Calculated properties

formula, system, method, enthalpy relative to the P6/mmm structure [meV/atom]
body-centered cubic titanium, P = 2 GPa, PET-MAD-S 1.6 (machine-learned potential), 150.0